crystal; symmetry; system; theory; remark; magnetic moment per atom [μB per atom]
VCr₂Mn; F4̄3m, No. 216; -; r2SCAN+rVV10; doubtful; 0.01
Pt₄NiAg; P4/mmm, No. 123; -; DFT (LDA); -; 0.21
NpAu₂Si₂(100) surface; I4/mmm, No. 139; 4.2 Å thick film; DFT (LDA); -; 0.81
Co₃Pt₄Ni(100) surface; I4/mmm, No. 139; 9.4 Å thick film; EV93; -; 1.06
TaVSn₂Se₈; P1̄, No. 2; -; MS-B86bl; -; 0.15
HfNbMn₂(110) surface; Fm3̄m, No. 225; 4.3 Å thick film; optB88-vdW; -; 0.70
WMn2Al; Fm-3m; (110) surface, 4.1 Å film; DFT-r2SCAN; -; 1.20
CoNi₂Zn; P4/mmm, No. 123; -; DFT-PBEsol; -; 0.61
Fe₂HfSi₂; Pbcm, No. 57; -; optB86b-vdW; -; 0.18
MnRuNiAl; F-43m; -; DFT (LDA); -; 0.98
Cu2Ge3O8; C2/m; (100) surface, 9.6 Å film; DFT-PBEsol; not the ground state; 0.15
CrRuIrGa; F-43m; (110) surface, 8.4 Å film; DFT-r2SCAN; "not the ground state; doubtful"; 0.56
Rh₄Ni₅; -; (100) film, approx. thickness: 8 Å, orientation: {110} (parent cubic basis), substitution: Co for outermost Ni; DFT-r2SCAN; -; 1.13
Ti₃VPd₈; C2/m, No. 12; -; optPBE-vdW; -; 0.12
MgFe₄Sn₆; I4̄2m, No. 121; -; r2SCAN+rVV10; -; 0.77
Mn4Co2SnSi; P-4m2; -; DFT-r2SCAN; -; 1.88
vanadium(III) oxyfluoride(001) surface; P4₁2₁2, No. 92; 12.1 Å thick film; DFT-r2SCAN; -; 0.67
SrMg2Ir2; -; (100) film, about 11 Å thick (on the ordered crystal's own axes), with Ru for the outermost Ir; DFT-PBEsol; -; 0.20
MnSbTe; P2₁/c, No. 14; -; WC; -; 0.49
CoNiAl₆; R3m, No. 160; -; BEEF-vdW; -; 0.21
Hf2ZrV2Se10; C2/m; -; r2SCAN+D3(BJ); -; 0.16
TiVO₄(110) surface; C222₁, No. 20; 13.8 Å thick film; DFT-HSE06; -; 0.17
RhNi₃(100) surface; I4/mmm, No. 139; 3.5 Å thick film; vdW-DF2; -; 0.78
Zr₂MnCu(110) surface; P4/mmm, No. 123; 4.5 Å thick film; TASK; doubtful; 0.16
RuInO₄(001) surface; P2/c, No. 13; 7.8 Å thick film; DFT-HSE06; not the ground state; 0.28
VSnS₄(110) surface; Imma, No. 74; 7.4 Å thick film; DFT (LDA); doubtful; 0.11
GdAgSi(101̄0) surface; P6̄2m, No. 189; 12.1 Å thick film; HSEsol; -; 2.34
K2NiO2; I4/mmm; -; DFT-r2SCAN; -; 0.40
MnGaAl₂(100) surface; I4/mmm, No. 139; 7.5 Å thick film; DFT-r2SCAN; -; 0.80
FeRh₃Al₂; P4/mmm, No. 123; -; DFT-r2SCAN; -; 0.73
FeIr₂Rh; -; (100) film, film thickness ca. 8 Å, Miller indices {110} referred to the underlying tetragonal lattice; DFT-HSE06; -; 1.17
MoZnInF₆(112̄0) surface; P312, No. 149; 8.2 Å thick film; DFT-PBEsol; -; 0.33